Computed values

We ran optB88-vdW on tetragonal InBAsSb (space group P4/mmm) and found that its lowest optical phonon at the zone centre (negative if imaginary) is -313.1 cm⁻¹.
When monoclinic SrFeAl$_2$ (space group P2$_1$/m) is calculated with r²SCAN, the density of states within about 0.4 eV of the Fermi level is 0.715 states/eV per atom and the largest spin moment on one atom is 2.471 μB.